Crystal	Space group	Theory	Remark	Result
Pt4Al3Ga	Im-3m	LDA	doubtful: it includes the strain energy of another functional's geometry	energy of mixing from PtAl and PtGa in the Pm-3m structure 8.020 meV/atom
Ga7NP6	I-4m2, No. 119	DD-r2SCANH+SOC	-	calculated smallest direct gap 1.730 eV
NaPZn	P-6m2, No. 187	DSH	-	calculated band gap 1.32 eV
Hf5In	P-62m, No. 189	PET-OMat-S (machine-learned potential)	without LO-TO splitting	highest zone-center phonon 149 cm-1
In2AlGaSe4	P1	HSE06	-	volume 28.6 Å³/atom
ordered Mg0.5Cd0.5Se0.5S0.5	Pc, No. 7	r2SCAN	-	density 4.130 g/cm³; mean distance to the nearest neighbour 2.515 Å; lattice constant a 3.987 Å; lattice constant b 7.590 Å; lattice constant c 7.261 Å; β of the conventional cell 115.0 °
KLiO4Se	F-43m, No. 216	DSH	-	calculated smallest direct gap 9.139 eV
Au3Bi2Ge	I4/mmm, No. 139	HSE06	-	calculated band gap 0.00 eV
sodium hydrogen sulfide	C2, No. 5	HSE06+BSE	-	binding energy of the lowest direct exciton 1.186 eV; energy of the lowest bright exciton 3.212 eV; refractive index at 589 nm with excitons 1.881
AlCuIrMg	F-43m, No. 216	MACE-MPA-0 (machine-learned potential)	-	volume 14.2 Å³/atom
CoCu8Ni	P2/m, No. 10	r2SCAN	-	magnetic moment 0.25 μB/atom
Ag2O6SiTe	R3, No. 146	PBEsol	-	volume 12.2 Å³/atom